With PBEsol, we obtain for α-quartz SiO<sub>2</sub> (space group P3<sub>1</sub>21) an energy relative to the rutile structure of -59.09 meV/atom.